We ran LAK with a full core hole on r2SCAN geometries on the O atom (of those within 4 Å) whose 1s level changes most at an O vacancy (charge 0) in amorphous InGaZnO4 of low density (5.53 g/cm³) (remark: such values missed their lab check; a learned potential made the glass; some sites may ionize in a larger cell; some sites include a lasting rearrangement of the glass) and found that its ⟨E_onset⟩ of O K-edge XAS over the 4 sites bound to 1 In and 2 Ga (σ = 0.25 Mb, 1 eV smearing, energy scale set by the measured ZnO peak) is 532.26 eV, its arithmetic mean of the oxygen K-edge onsets of the 7 sites with bonds to 1 indium, 1 gallium and 1 zinc atoms (defined at 0.25 Mb, 1 eV spectral broadening, energy axis calibrated with the measured ZnO peak) is 531.58 eV, its O K-edge NEXAFS centroid position (528 to 548 eV, broadened by 1 eV, energy axis calibrated on the experimental ZnO peak, mean of 32 absorbing sites) is 538.49 eV, its spectral centre of mass of the O K-edge absorption (528 to 548 eV, 1 eV smearing, calibrated using the measured peak of ZnO, minimum among 32 sites) is 537.98 eV, its centroid energy E_c of the O K-edge X-ray absorption spectrum (integration window 528–548 eV, 1 eV broadening, measured ZnO peak as energy calibrant, largest value for 32 sites) is 538.98 eV and its site-to-site variation (1σ) in the O K-edge XAS centroid energy across 32 sites is 0.28 eV.